First-principles data

Nb-Au-Cd compound Nb$_2$Au$_4$Cd$_3$ [P$\bar{3}$m1] by PET-MAD-S 1.6 (machine-learned potential) => V/N 18 Å³/atom
PbSiO$_4$ [F$\bar{4}$3m], constrained to the SnSiO$_4$ lattice by r2SCAN => lowest zone-center optical phonon frequency (negative if imaginary) -223.0 cm-1
Mg4HgTe5 [R-3m] by PET-MAD-S 1.6 (machine-learned potential) => V/N 27 Å³/atom
BiSbS$_3$ [Cc] by HSE06 => calculated E$_g$^dir 1.563 eV
Mn2CoS2O4 [Cm], -1.6% uniaxial strain along [010] by r2SCAN+rVV10 => longest Co–neighbour distance in the first coordination sphere 1.901 angstrom, mean strain normal to the load axis 0.436 %
ZnAg$_2$SiSe$_2$Te$_2$ [C2] by WC => calculated E$_g$^dir 0.318 eV
cobalt nickel vanadium antimonide (CoNiV$_2$Sb$_4$) [P$\bar{3}$m1], ε$_{biax}$ = +1.5% in the (0001) plane by HSE06 => calculated energy gap 0.0 eV
hafnium vanadium telluride (HfV$_2$Te$_4$) [Cm] by r2SCAN => ⟨d⟩ from the Hf site to its 9 NNs 3.099 angstrom
Sn2Zn3Se3Te2 [R-3m] by r2SCAN => V/N 24 Å³/atom
zirconium ruthenium silicide (ZrRuSi) [P$\bar{6}$2m] by LDA => D(E) averaged from about 0.2 eV below to about 0.2 eV above E$_F$ 0.475 states/eV per atom
Mg-Cd-Ga compound MgCd$_3$Ga$_5$ [Fmm2] by r2SCAN => D(E) averaged from about 0.2 eV below to about 0.2 eV above E$_F$ 0.346 states/eV per atom
lead tin selenide (PbSn$_2$Se$_3$) [P$\bar{3}$m1] by HSE06 => formation energy from the elements -0.5 eV atom⁻¹
Al$_3$PAs$_2$ [P$\bar{3}$m1] by LAK => formation energy from the elements -0.1 eV atom⁻¹
FeCuSi [Cmcm], at 4 GPa by HISS => D(E) averaged from about 0.4 eV below to about 0.4 eV above E$_F$ 0.188 states/eV per atom, largest single-site spin moment (m$_{max}$) 2.663 μ_B
MgAu2GeSe4 [I-42m] by HSE06 => calculated E$_g$^dir 0.163 eV
ordered SrSe$_{0.8}$Te$_{0.2}$ [I4/m] by PET-OMat-S (machine-learned potential) => incompressibility 40 GPa
YGeTaO6 [P-31c] by SevenNet-l3i5 (machine-learned potential) => elastic constant C$_{44}$ 69.52 GPa, ν (Hill average) 0.306, longitudinal wave velocity of the polycrystalline aggregate 6.147 km/s, polycrystalline shear wave velocity 3.249 km/s, Debye temperature from elastic constants 465.6 K
Ta-Mo-Co compound Ta$_5$MoCo$_4$ [P4/mmm] by EAM (force field) => elastic constant C$_{44}$ 83.08 GPa, ν (Hill average) 0.391, longitudinal wave velocity of the polycrystalline aggregate 4.027 km/s, polycrystalline shear wave velocity 1.702 km/s, Debye temperature from elastic constants 233.6 K
γ-MgH$_2$ by vdW-DF3-opt2 => electron band mass 0.52 mₑ
ZnLaPS [R$\bar{3}$m] by BEEF-vdW => lowest zone-center optical phonon frequency (negative if imaginary) 43.92 cm-1
Mg$_2$PbSnSe$_2$Te$_2$ [P3m1] by TASK => hole conductivity effective mass (directional harmonic mean) 0.649 mₑ, median optical transition energy 4.955 eV
zircon-type VGdO$_4$, uniaxially strained by +0.5% along [110] by PBEsol => electron band mass 1.03 mₑ
GeSc$_4$STe$_6$ [P$\bar{3}$m1] by r2SCAN+rVV10 => V/N 28 Å³/atom
Ta-Pd compound Ta$_7$Pd$_6$ [R$\bar{3}$m] by PBEsol => elastic constant C$_{33}$ 395.8 GPa, elastic constant C$_{44}$ 74.46 GPa, ν (Hill average) 0.312, longitudinal wave velocity of the polycrystalline aggregate 4.951 km/s, polycrystalline shear wave velocity 2.586 km/s, Debye temperature from elastic constants 340.4 K
In3Al3Se2Te4 [Cm], -1% biaxial strain in the (001) plane by HSE06+D3 => longest Al–neighbour distance in the first coordination sphere 2.729 angstrom, lattice strain Δd/d$_0$ of the (001) planes 0.257 %
CmO$_2$ [Fm$\bar{3}$m], ε$_{biax}$ = -0.5% in the (111) plane by PBEsol+SOC => largest single-site spin moment (m$_{max}$) 5.634 μ_B, max. abs. orbital moment on a single atom 0.656 μ_B
V-Cr compound V$_3$Cr$_5$ [P4/mmm], ε$_{biax}$ = +1% in the (110) plane by optB86b-vdW => D(E) averaged from about 0.2 eV below to about 0.2 eV above E$_F$ 0.626 states/eV per atom
ordered Si$_{0.5}$Sn$_{0.5}$ [P6$_3$mc] by HSE06 => Debye temperature from elastic constants 339.5 K
Sn$_2$As$_2$Se$_5$ [P$\bar{3}$m1] by MACE-MPA-0+D3(BJ) (machine-learned potential) => elastic constant C$_{44}$ 26.19 GPa, ν (Hill average) 0.291
BaZrO3 [I4/mcm], +2.25% shear strain between [100] and [001] by r2SCAN => calculated energy gap 3.6 eV; vs experiment: unstrained BaZrO3 (cubic perovskite, Pm-3m): band gap = 5.3 eV
Fe-Co-Pt compound Fe$_2$CoPt [P$\bar{6}$m2] by LDA (remark: doubtful: it includes the strain energy of another functional's geometry) => formation energy from the elements 0.1 eV atom⁻¹
SnCd$_3$S$_3$Se [P4/mmm] by PBEsol => D(E) averaged from about 0.2 eV below to about 0.2 eV above E$_F$ 0.160 states/eV per atom, isotropic shear modulus μ (Hill approximation) 33.79 GPa, VRH Young's modulus 88.09 GPa, elastic constant C$_{11}$ 142.5 GPa, elastic constant C$_{12}$ 43.16 GPa, elastic constant C$_{13}$ 41.17 GPa